optB88-vdW predicts that HfNb2Mo3N6 (P-62m) (remark: doubtful: it includes the strain energy of another functional's geometry) has a ΔH_mix relative to NbMoN2 (P-6m2) and HfMoN2 (P-6m2) of -16.64 meV atom⁻¹.